Simulation summary

Task: estimate the r2SCAN+rVV10 result for the band of the rock of CH3 bonded to Si (the highest in wavenumber of 3 such; 3 modes per cell) at the reacting site before the step O-SiMe3* + WF6 → O-WF5* + SiMe3F (earlier: SiMe3(NMe2) binds at O-H and loses NMe2 as HNMe2) on α-cristobalite SiO2(101) with 4.9 single silanols per nm² (1.6 nm² cell) (remark: such values missed their lab check in r2SCAN+rVV10).
Answer: intensity-weighted harmonic frequency ΣI_iω_i/ΣI_i 857 cm-1 and harmonic frequency of the deuterated isotopologue (D replacing H) 752 cm-1